Simulation summary

SevenNet-0 (machine-learned potential) gives K2HOCl in P2_1/m a lowest optical phonon at the zone centre (negative if imaginary) of 56.13 cm⁻¹.